Simulation summary

- gaseous Sn(OH)3: PBE0-D3(BJ) Sn-O bond length (central atom to ligand) 1.972 angstrom, intrinsic atomic orbital charge on the central Sn 1.38 e, central-atom Sn charge from Bader charge analysis 1.81 e